{"compound": "low-density amorphous structure of InGaZnO₄ at 5.53 grams per cubic centimetre", "system": "In atom (bonded to 5 O and 1 H; to 6 O without the defect; 2.03 Å from the defect) at an O vacancy holding one H (charge +1; as H on metal; the missing O was bonded to 3 In and 1 Ga; nearest metals Ga at 1.9 Å, In at 2.3 Å, In at 2.4 Å, In at 2.5 Å and In at 3.0 Å)", "method": "r2SCAN", "remark": "not checked against measurements; a learned potential made the glass; without the cell's charged background, about 0.2 eV higher per unit of positive charge; with the core hole its sign may differ", "initial-state ΔBE(In 1s) vs. the In mean in the defect-free film [eV]": 0.26, "change in the atom's initial-state In 1s binding energy on introducing the defect [eV]": 0.34}
{"compound": "amorphous multicomponent oxide with In, Ga and Zn cations in a mole ratio of 5:1:3", "system": "In atom (bonded to 5 O; 3.59 Å from the defect) at an O vacancy holding one H (charge +1; as H on metal; the missing O was bonded to 3 In and 1 Ga; nearest metals Ga at 1.8 Å, In at 2.2 Å, In at 2.3 Å, In at 2.3 Å and In at 3.4 Å)", "method": "r2SCAN", "remark": "not checked against measurements; a learned potential made the glass; without the cell's charged background, about 0.2 eV higher per unit of positive charge; with the core hole its sign may differ", "initial-state ΔBE(In 1s) vs. the In mean in the defect-free film [eV]": -0.10, "change in the atom's initial-state In 1s binding energy on introducing the defect [eV]": -0.02}